Crystal & Symmetry & Functional & Remark & Magnetization M [μB per atom] \\
\hline
Ba$_{2}$LaRh & P4/nmm & r2SCAN+rVV10 & the magnetic order is undecided & 0.01 \\
GeTe$_{4}$Zr & Cmc2$_{1}$ & r2SCAN+D4 & - & 0.00 \\
Ca2AsI & R-3m & HSE & - & 0.00 \\
C$_{3}$Ti$_{5}$V & C2/m & r²SCAN & - & 0.00 \\
Al$_{2}$O$_{6}$Sr$_{3}$ & R$\bar{3}$ & HSE & - & 0.00 \\
CdGaON & Pca21 & HSE & - & 0.00 \\
YRh2Si2 & I4/mmm & r²SCAN & - & 0.00 \\
CuGeInSe$_{4}$ & I$\bar{4}$ & r2SCAN+rVV10 & - & 0.00 \\
F$_{6}$Mg$_{2}$Mn & P$\bar{3}$1m & r²SCAN & - & 0.00 \\
Cu$_{5}$Ni$_{3}$ & Cmmm & r²SCAN & the magnetic order is undecided & 0.00 \\
Ruddlesden–Popper O$_{7}$Sr$_{3}$Ti$_{2}$ & I4/mmm & r2SCANh & - & 0.00 \\
ScCu2P2 & P-3m1 & r²SCAN & - & 0.00 \\
Bi$_{2}$Ca$_{3}$O & Cmcm & r²SCAN & - & 0.00 \\
Ga$_{3}$PrZn & I$\bar{4}$m2 & r²SCAN & 4f moments left out & 0.00 \\
BiInO$_{2}$ & P2$_{1}$/m & r2SCAN+rVV10 & - & 0.00 \\
Ag$_{2}$BInSe$_{4}$ & I$\bar{4}$ & r2SCANh & - & 0.00 \\